formula  symmetry  case  functional  remark  result
LaPdAuGe2 (100)  #129  4.4 Å film  N12  -  E_vac − EF 3.75 eV
LaNbO4 (010)  #36  14.6 Å film  HSE06  -  E_surf 0.67 J/m^2
TaRhCu3Ni  #160  -  PBEsol  -  vL (polycrystal) 5.495 km/s; transverse wave speed cT in a polycrystalline solid 2.879 km/s; elastic-constant Debye temperature TD 415.8 K
MnFe2PdNi2 (110)  #99  5.5 Å film  HSE06  doubtful: it includes the strain energy of another functional's geometry  E_surf 1.62 J/m^2
KNaTeBr6  P312  neutral Ar interstitial, 27-atom cell  BLYP  -  calculated largest eigenvalue gap in the neighborhood of the Fermi level 2.490 eV; calculated HOMO-LUMO gap 2.490 eV
PtAuAg2 (11-20)  #187  8.4 Å film  HSE06  -  calculated electronic band gap 0.00 eV
Cd3HgBeSTe4  Pm  -  r2SCAN  -  hole conductivity effective mass (directional harmonic mean) 0.220 mₑ; alloy formation enthalpy from the R3m parent compounds Cd4BeSTe4 and Hg4BeSTe4 -2.568 meV/atom
bromellite (BeO)  -  substitutional P impurity at the O site (P_O), 1 in 36  r2SCAN+D3(BJ)  -  net magnetic moment of the simulation cell (spin only) 1 μB; maximum local spin moment 0.340 μB
HfPtAl  #189  -  HISS+SOC  -  calculated electronic band gap 0.00 eV
Cu2In  Cmcm  neutral O interstitial, 36-atom cell  HSE06  -  DOS within ~0.4 eV of EF 0.224 states/eV per atom
Y2RhZn6  P-3m1  (11-20) surface, 8.4 Å film  HSE12s  -  calculated electronic band gap 0.00 eV
Y2HfGa2  #127  -  r2SCAN  -  ΔHf -0.54 eV atom⁻¹
VHfTaC3  #156  neutral antisite Ta on the vanadium sublattice (Ta_V) (site 2 of 2), 48-atom cell  HSE06  -  DOS within ~0.4 eV of EF 0.247 states/eV per atom
AlCl3  -  Zn substituting for Al in a sheet, 1 in 8  PET-OMat-S+D3(BJ) (machine-learned potential)  -  substitution energy E_sub 2.82 eV
WSSe  #58  two-dimensional crystal, 2 layers  rev-vdW-DF2  doubtful  average electron effective mass 0.75 mₑ
Pb4SnS2Se3  #160  -  HSE06  -  calculated largest eigenvalue gap in the neighborhood of the Fermi level 0.555 eV; calculated HOMO-LUMO gap 0.555 eV
MoSi5C6  P3m1  Sb substituting for Si (site 4 of 5), 1 in 20  PBEsol  -  substitution energy E_sub 3.76 eV
Hf4NiGe4 (110)  #12  13.8 Å film  BEEF-vdW  doubtful: it includes the strain energy of another functional's geometry  E_surf 2.02 J/m^2
Hg13Bi2Se9Te6  #1  far pair  rMS-RPBEl  doubtful: it includes the strain energy of another functional's geometry  pair interaction energy (negative = attractive) 0.135 eV
Pd2AgCu5  I4/mmm  neutral Ag-on-Cu antisite (next to 2 Ag, 6 Cu and 4 Pd), 32-atom cell, from the pure elements  HSE06  doubtful: it includes the strain energy of another functional's geometry  energy of formation 0.47 eV
RuCoGaSi  F-43m  -  HISS  -  DOS within ~0.4 eV of EF 0.264 states/eV per atom
La4Ni3Pt3Mn2Si8  #5  -  PBEsol  -  net spin moment 0.24 Bohr magnetons per atom
InAu5Sb2  #11  -  PBEsol  -  DOS within ~0.4 eV of EF 0.353 states/eV per atom
In3AlAs4  #160  neutral vacant As site (Va_As) (site 6 of 8), 48-atom cell  HISS  -  calculated largest eigenvalue gap in the neighborhood of the Fermi level 0.536 eV; calculated HOMO-LUMO gap 0.000 eV; maximum local spin moment 0.106 μB